Calculated properties

At the rev-vdW-DF2 level, CH2CHCH2 adsorbed on Cu(111) shows a smallest bond length between C of the adsorbate and Cu of the surface of 2.10 Å, a maximum C-H bond length within the adsorbate of 1.10 Å and a longest C–C bond in the adsorbed species of 1.42 Å.